Q: What does DFT (PBEsol) give for La lattice sites left vacant at random in tetragonal lanthanum disilicide in I4_1/amd (c = 6.2/100 per lattice site, or 19% relative to La sites only) (remark: from only two cells)?
A: The shortest La–La distance is 3.97 angstrom, the minimum interatomic distance r_min for La-Si pairs is 3.03 angstrom and the shortest Si–Si distance is 2.29 angstrom.